Task: estimate the r2SCAN+rVV10 result for AlCl3 adsorbed on bare Mo(110) (coverage 0.89 per nm², intact) (remark: at best metastable, as a reacted form is lower in r2SCAN+rVV10).
Answer: closest bonding distance of adsorbate Al to surface Mo 2.60 Å, closest bonding distance of adsorbate Cl to surface Mo 2.56 Å and largest change in Al–Cl bond distance upon adsorption 0.344 Å